Computed values

| formula | case | method | remark | final-state energy relative to the isolated neutral site and gas-phase H2 [eV] |
|---|---|---|---|---|
| missing oxygen atom near the interface of o-HfO2(100) on a-SiO2 | 5.8 Å into the orthorhombic HfO2 from interface 1, total charge 0, reaction: among the atoms of the O vacancy + H2, a step that breaks Hf-H and forms Hf-H and Hf-H | HISS | one path at one site in one model; not checked against measurements | -1.34 |